DFT results

| crystal | symmetry | case | functional | remark | result |
|---|---|---|---|---|---|
| tetragonal MnCo3(100) surface | I4/mmm | 8.6 Å slab | DFT (PBEsol) | doubtful | electronic density of states near the Fermi level (within about 0.2 eV) 1.606 states/eV per atom; spin polarisation near the Fermi level -18.66 %; maximum local spin moment 3.401 Bohr magnetons |
| tetragonal UAsS(100) surface | I4/mmm | 5.7 Å slab | DFT-LDA | - | electronic density of states near the Fermi level (within about 0.2 eV) 2.083 states/eV per atom; spin polarisation near the Fermi level 78.11 %; maximum local spin moment 1.498 Bohr magnetons |
| Au2SnBi | - | (001)-oriented slab, ~8 Å thick ({10-10} of the parent hexagonal lattice), outermost Bi replaced by Sb | TASK | - | electronic density of states near the Fermi level (within about 0.2 eV) 0.338 states/eV per atom |
| tetragonal Sc4WRu5(110) surface | P4/mmm | 6.6 Å slab | DFT (PBEsol) | doubtful | electronic density of states near the Fermi level (within about 0.2 eV) 1.022 states/eV per atom |
| orthorhombic Y2FeNiGe4(010) surface | Amm2 | 4.1 Å slab | DFT (PBEsol) | - | electronic density of states near the Fermi level (within about 0.2 eV) 0.631 states/eV per atom |
| trigonal AuCu2InSn4 | P-3m1 | - | HSE06 hybrid DFT | - | electronic density of states near the Fermi level (within about 0.2 eV) 0.373 states/eV per atom |
| tetragonal Mg4Au5Al(110) surface | P4/mmm | 9.2 Å slab | HSE06 hybrid DFT | - | electronic density of states near the Fermi level (within about 0.2 eV) 0.279 states/eV per atom |
| RhZnSn | F-43m | (110) surface, 6.4 Å film | DFT (PBEsol) | doubtful | electronic density of states near the Fermi level (within about 0.2 eV) 0.711 states/eV per atom |
| MgRh2Zn2 | - | (100)-oriented slab, ≈14-Å-thick layer with the outermost Zn substituted by Al, indices in the ordered crystal's lattice basis | r2SCAN meta-GGA | - | electronic density of states near the Fermi level (within about 0.2 eV) 0.340 states/eV per atom |
| TiZn | P4/mmm | - | MS-B86bl | - | electronic density of states near the Fermi level (within about 0.2 eV) 1.003 states/eV per atom; average band velocity magnitude at EF 3.133 10⁵ m/s |
| MgRhCuSn | F-43m | (110) surface, 8.9 Å film | DFT (PBEsol) | - | electronic density of states near the Fermi level (within about 0.2 eV) 0.433 states/eV per atom |
| rhombohedral Ni3Fe(11-20) surface | R-3m | 4.9 Å slab | r2SCAN meta-GGA | - | electronic density of states near the Fermi level (within about 0.2 eV) 0.936 states/eV per atom; spin polarisation near the Fermi level -67.17 %; maximum local spin moment 3.249 Bohr magnetons |